Compound	Symmetry	Case	Method	Remark	Result
NiCu2Al2	R3m	-	r2SCAN meta-GGA	-	average DOS within approximately ±0.4 eV of the Fermi level 0.475 states/eV per atom
InCuAgAu2(11-20) surface	R3m	t_film = 7.4 Å	DFT (PBEsol)	-	E_surf 0.84 J/m2
Pt2Te	P63/mmc	-	rVV10	-	average DOS within approximately ±0.2 eV of the Fermi level 0.530 states/eV per atom
IST	P-3m1	selenium atom occupying a tellurium lattice site (SeTe), 1 of 8 replaced	DFT-LDA	-	average DOS within approximately ±0.4 eV of the Fermi level 0.371 states/eV per atom
RuPSe(010) surface	P21/c	t_film = 8.9 Å	r2SCAN+D3(BJ)-ATM	-	E_surf 1.47 J/m2
CoRu3Sc4	I4/mmm	neutral hydrogen in an interstitial position (H_i), supercell size: 32 atoms	HSE03	-	average DOS within approximately ±0.4 eV of the Fermi level 0.477 states/eV per atom
In3GaBP2As3	C2	-	DFT (PBEsol)	doubtful: it relaxed to a cell whose proportions differ from the given one's by over 8%	formation energy from the elements -0.07 eV/atom
Sc3Pd2Ga4	P-6	-	DFT (PBEsol)	-	volume 16.9 Å3/atom